Calculated properties

Crystal  Case  Method  Remark  ¹H isotropic hyperfine parameter a [MHz]  ¹H hyperfine coupling tensor principal component (smallest in magnitude) [MHz]  ¹H HFCC (intermediate-magnitude principal component) [MHz]  ¹H hyperfine coupling tensor principal component (largest in magnitude) [MHz]
low-density a-InGaZnO4 model with ρ = 4.75 g·cm⁻³  H atom (neighbours Zn at 1.75 Å (which has 3 O), Zn at 1.76 Å (3 O), In at 2.33 Å (6 O); nearest O at 2.69 and 2.70 Å) at an O vacancy holding one H (charge 0; as H on metal; the missing O was bonded to 1 In and 3 Zn; nearest metals Zn at 1.8 Å, Zn at 1.9 Å, In at 2.1 Å, Zn at 2.3 Å and Zn at 3.4 Å)  HSE06 on r2SCAN geometries  not checked against measurements; a learned potential made the glass; this form is never the stable one in HSE06  8.6  7.7  8.0  10.3